Simulation summary

compound; space group; case; functional; remark; result
Sc4GaN5; R-3m, rhombohedral; -; r²SCAN; -; "theoretical widest gap in the density of states around EF 0.728 eV; theoretical HOMO-LUMO gap 0.728 eV"
Mg2ZnO3; Immm; -; r²SCAN; doubtful: it includes the strain energy of another functional's geometry; formation energy from the elements -2.5 eV atom⁻¹
SiGe; R-3m, rhombohedral; point defect As_{Ge}, biaxially strained by -1% in the (0001) plane ({111} in cubic notation), substituted fraction 1/14; GGA-PBEsol; -; energy of substitution 0.4 eV
Hf2CN; P4/mmm, tetragonal; -; GGA-PBE; doubtful: it includes the strain energy of another functional's geometry; formation energy from the elements -1.5 eV atom⁻¹